Calculated properties

* Ba6PtSb2N in P21/c: HSE06 hybrid DFT calculated bandgap 0.00 eV